Simulation summary

Within PBE, Os2HfSn (space group Fm-3m) is found to have a DOS effective mass md* for holes of 0.355 m_0 and an energy separation to the next band at the valence band maximum of 0.00 eV.
Within r²SCAN, SbSF (space group Pnma) is found to have a density ρ of 4.20 g/cm3, an energy relative to competing phases of 74 meV/atom and a crystal binding energy relative to isolated atoms of 3.32 eV atom⁻¹.
Within anisotropic Eliashberg theory in PBEsol, ScZrN (space group R3m) is found to have an anisotropic Eliashberg Tc of 0.0 K.
BaZn2Ge2 (space group I4/mmm) was studied in r²SCAN, where its highest zone-centre vibrational wavenumber excluding the longitudinal-optical (LO) shift equals 209 cm^-1, its frequency of the lowest-lying optical mode equals 38 cm^-1 and its vibrational frequency of barium moving in phase with its own copies equals 88 cm^-1.